DFT results

compound	symmetry	case	theory	remark	result	observed
Cu4Zn3	R-3, #148	Ga substituting for Zn, 1 in 12	WC	doubtful: it includes the strain energy of another functional's geometry	substitution energy -0.07 eV	-
MgGeSn2O6	R3, #146	Bi substituting for Sn (site 1 of 2), 1 in 8	PBEsol	-	calculated widest gap near the Fermi level 1.686 eV; calculated gap between filled and empty levels 0.000 eV	-
Mg2GeO4 (magnesium orthogermanate)	P-3m1, #164	-	r2SCAN	-	hole mass (harmonic mean over directions) 8.736 m_e; shear modulus (Hill average) 68.43 GPa; Young's modulus (Hill average) 172.4 GPa; elastic constant C11 182.3 GPa; elastic constant C12 75.52 GPa; elastic constant C13 62.10 GPa	Mg2GeO4 (spinel, Fd-3m): shear modulus 110 GPa (single crystal, 298 K)
(110)-oriented Co3Pt4Cu surface	P4/mmm, #123	5.7 Å film	HSE06	doubtful: it includes the strain energy of another functional's geometry	surface energy 1.83 J/m2	-
CaNi4Sb2	P42/mnm	-	PBEsol	-	bulk modulus 119 GPa	-
B2 cobalt monosilicide	-	Zn substituting for Co, 12.5% Zn	PBEsol	-	density of states within about 0.4 eV of the Fermi level 0.760 states/eV per atom; net spin moment of the cell 0.003 μB; largest spin moment on one atom 0.001 μB	-
(10-10)-oriented LaNi2Ga surface	P63/mmc, #194	7.2 Å film	HSE06	-	work function 3.25 eV	-
RuP3	P-1	(001) surface, 3.6 Å film	HSE06	-	work function 5.17 eV	-
AgCl	-	(001) film, about 8 Å thick, with Na for the outermost Ag	HSE06	-	calculated band gap 3.51 eV	-
ordered Cd0.2Hg0.8Se0.6S0.2Te0.2	C2221, #20	-	PET-OMat-S (machine-learned potential)	-	volume 31.0 Å³/atom	-
Mg3Pt3Al2	P63/mcm	Cd substituting for Al, 1 in 8	SCAN	-	density of states within about 0.4 eV of the Fermi level 0.363 states/eV per atom	-
Sc4TlIn3Se8	R-3m, #166	-	r²SCANh+SOC	-	volume 25.7 Å³/atom	-
Pt8Cu	I4/mmm, #139	Ni substituting for Pt (next to 2 Cu and 10 Pt), 6.25% Ni	PBEsol	-	lattice constant a 8.187 Å; lattice constant c 3.876 Å; mean distance from the doped site to its 12 nearest neighbours 2.696 Å; change in volume per atom -1.575 %	-
RuCo2Al3	P4/mmm, #123	neutral Ru vacancy defect, 24-atom cell	vdW-DF-cx	-	density of states within about 0.4 eV of the Fermi level 0.469 states/eV per atom	-
(010)-oriented HfZr3Nb surface	P-1, #2	14.0 Å film	PBEsol	-	surface energy 1.72 J/m2	-
CaWO4 (calcium tungstate)	I41/a, #88	Cd substituting for Ca, 1 in 8	HSE06	-	lattice constant a 5.256 Å; lattice constant c 11.37 Å; mean distance from the doped site to its 8 nearest neighbours 2.448 Å; change in volume per atom -0.533 %	-
(10-10)-oriented ScMnGe surface	P-62m, #189	5.6 Å film	r2SCAN	doubtful	surface energy 1.71 J/m2	-
Pd2Au6Al	C2/m	(100) surface, 21.1 Å film	HISS	-	density of states within about 0.2 eV of the Fermi level 0.239 states/eV per atom	-
ordered In0.5Ga0.125Al0.375N	Cm, #8	-	PBE0	-	calculated widest gap near the Fermi level 2.658 eV; calculated gap between filled and empty levels 2.658 eV	-
Y2Ni8InSnAl4	C2/m, #12	-	PBEsol	-	density of states within about 0.4 eV of the Fermi level 0.629 states/eV per atom; shear modulus (Hill average) 45.08 GPa; Young's modulus (Hill average) 117.7 GPa; highest zone-centre vibration of the computed cell 361.6 cm⁻¹; energy of mixing from YNi4SnAl2 and YNi4InAl2 in the R-3m structure 0.020 meV/atom; Poisson's ratio (Hill average) 0.305	-
Ta3WRu2	P4/mmm	(101) surface, 9.0 Å film	HISS	doubtful: it includes the strain energy of another functional's geometry	surface energy 3.58 J/m2	-
GaBN2	P3m1	(11-20) surface, 7.2 Å film	GW (G₀W₀@r²SCAN)	-	calculated smallest direct gap 4.048 eV	-
Ta2W4PS9Se2	P1, #1	close pair	rev-vdW-DF2	doubtful: it includes the strain energy of another functional's geometry	interaction energy of the pair (negative for attraction) -0.526 eV	-
(010)-oriented ordered HgSe0.5Te0.5 surface	Pmn21, #31	9.0 Å film	PBEsol	-	surface energy 0.17 J/m2	-
Ca3AsP2	P-62m, #189	-	AM05	-	calculated widest gap near the Fermi level 0.216 eV; calculated gap between filled and empty levels 0.216 eV	-
Ta2Ru5As	Pbam, #55	-	PBEsol	-	volume 14.4 Å³/atom	-
fcc rhodium metal	-	neutral interstitial N, 27-atom cell, from the pure elements	r2SCAN	-	formation energy 1.76 eV	-
CuBC4N4 (copper(I) tetracyanoborate)	P-43m, #215	Hf substituting for Cu, 1 in 4	MACE-MPA-0 (machine-learned potential)	-	substitution energy -3.26 eV	-
(11-20)-oriented BaCuBi surface	P-6m2, #187	9.3 Å film	r²SCAN+SOC	-	electron affinity 2.69 eV	-
Rh2Ni3	Immm	(001) surface, 12.8 Å film	PET-OMat-S (machine-learned potential)	-	surface energy 2.12 J/m2	-
(010)-oriented CsRbPdS2 surface	Imm2, #44	11.0 Å film	mTASK	-	electron affinity 2.40 eV	-
(11-20)-oriented Hf3N surface	P6322, #182	13.8 Å film	PBEsol	-	density of states within about 0.2 eV of the Fermi level 0.855 states/eV per atom	-